We ran collision-limit rate theory on r²SCAN-D4//ωB97X-D3(BJ) on the gas-phase ligand exchange MoH(O)2Br + BH3 → MoH2(O)2 + BH2Br (remark: not checked against measurements; no saddle was found, and the real rate may be far lower; the pair may be trapped as a complex) and found that its log10 k∞ at 100 °C (upper limit, k∞ in cm³ molecule⁻¹ s⁻¹) is -18.8, its log10 k∞ at 200 °C (upper limit, k∞ in cm³ molecule⁻¹ s⁻¹) is -16.8, its log10 k∞ at 300 °C (upper limit, k∞ in cm³ molecule⁻¹ s⁻¹) is -15.4 and its log10 k∞ at 400 °C (upper limit, k∞ in cm³ molecule⁻¹ s⁻¹) is -14.4.
We ran collision theory for hard spheres 5 Å across on the gas-phase oxidative addition Pt(CH3)2 + GeH4 → PtH(GeH3)(CH3)2 (remark: not checked against measurements; no saddle was found, and the real rate may be far lower; may be far slower at low pressure) and found that its log10 k∞ at 100 °C (upper limit, k∞ in cm³ molecule⁻¹ s⁻¹) is -9.5, its log10 k∞ at 200 °C (upper limit, k∞ in cm³ molecule⁻¹ s⁻¹) is -9.5, its log10 k∞ at 300 °C (upper limit, k∞ in cm³ molecule⁻¹ s⁻¹) is -9.4 and its log10 k∞ at 400 °C (upper limit, k∞ in cm³ molecule⁻¹ s⁻¹) is -9.4.